{"compound": "Zr4AgSnC2", "space_group": "P-6m2", "method": "DFT (LDA)", "remark": "doubtful: it includes the strain energy of another functional's geometry", "formation energy [eV/atom]": -0.7}
{"compound": "Al4PAs2Sb", "space_group": "I-42m", "method": "DFT (r2SCAN)", "formation energy [eV/atom]": -0.5}